Formula; Space group; Case; Theory; Result
Pt5AlGe; P4/mmm; on the lattice of Pt5InGe; r²SCAN-L; density of states within about 0.2 eV of the Fermi energy 0.501 states/eV per atom
orthorhombic BrCN; Imm2; -; DFT (LDA); conduction-band effective mass 0.90 m0